DFT results

- Ti4O3N2 (Immm): r²SCAN mean atomic volume 10.0 Å^3/atom
- Fe3Sb2 (P21/m): r2SCAN+rVV10 mean atomic volume 16.9 Å^3/atom
- CdTh5Se4 (C2/m): r2SCAN+rVV10 mean atomic volume 27.1 Å^3/atom
- Pt7Pd6CoFe4 (Pmm2): r²SCAN mean atomic volume 14.4 Å^3/atom
- Nb5Cu2Ba6O21 (P2/m): r²SCAN mean atomic volume 13.8 Å^3/atom
- Al2BeAs2Te (P3m1): r2SCAN+rVV10 mean atomic volume 22.7 Å^3/atom
- Fe3Li2O5 (C2/m): r2SCAN+U mean atomic volume 9.2 Å^3/atom
- ThMgN2 (R-3m): r²SCAN mean atomic volume 14.8 Å^3/atom
- NiBi2SrSe5 (P4/mbm): r²SCAN mean atomic volume 28.2 Å^3/atom
- RuBaI6 (P-1): r²SCAN mean atomic volume 38.5 Å^3/atom
- Rh3CoO6 (R3m): r²SCAN mean atomic volume 10.9 Å^3/atom
- Ga4Co3Mn (Im-3m), spin-restricted: r²SCAN mean atomic volume 11.7 Å^3/atom
- TeO (P21): r2SCAN+rVV10 mean atomic volume 20.0 Å^3/atom
- MnRuO7S (P-1): r2SCAN+U+rVV10 mean atomic volume 12.2 Å^3/atom
- AlLiK2H6 (Fm-3m): r²SCAN mean atomic volume 11.8 Å^3/atom
- Al2OsFe5 (Immm): r²SCAN mean atomic volume 12.4 Å^3/atom
- CuI2 (P42/nmc): r2SCAN+rVV10 mean atomic volume 31.9 Å^3/atom
- Ir2AsO5 (Pnma): r2SCAN+rVV10 mean atomic volume 11.3 Å^3/atom
- Au8Pd3 (C2/m): r²SCAN mean atomic volume 16.8 Å^3/atom
- RuCrTe3 (P-6m2): r2SCAN+rVV10 mean atomic volume 24.5 Å^3/atom
- ScFeSe3 (C2/m): r2SCAN+rVV10 mean atomic volume 24.0 Å^3/atom
- Ru2Cu2O5 (P-1): r²SCAN mean atomic volume 12.4 Å^3/atom
- CrPtZnO3 (P-1): r2SCAN+U mean atomic volume 11.1 Å^3/atom
- KNa2MnGa2O10H4 (P1): r²SCAN mean atomic volume 12.4 Å^3/atom
- RhAu3Sb2 (P21/m): r2SCAN+rVV10 mean atomic volume 19.8 Å^3/atom
- OsDySr2O6 (C2/m): r²SCAN mean atomic volume 13.8 Å^3/atom
- Cu2HgBeO5 (P1): r2SCAN+rVV10 mean atomic volume 10.2 Å^3/atom
- Hf3V8Cr (P3m1): r²SCAN mean atomic volume 16.0 Å^3/atom
- Ti2V3P5 (P63/mmc), no spin: r2SCAN+rVV10 mean atomic volume 14.2 Å^3/atom
- Mg3W2H18 (R-3c): r2SCANh mean atomic volume 8.2 Å^3/atom
- MnRhO5Se (P212121): r2SCAN+U+rVV10 mean atomic volume 11.2 Å^3/atom
- Nb2TaMnS6 (Cmcm): r2SCAN+rVV10 mean atomic volume 18.1 Å^3/atom